When Pb2MnGa2O6 in R-3m (at 5 GPa) is calculated with PBEsol+DMFT, the theoretical E<sub>gap</sub> is 0.24 eV.